Calculated properties

At the rev-vdW-DF2 level, an atomically thin sheet of MoSeTe (P-3m1) (3 layers thick) shows a cleavage energy of 0.38 J/m².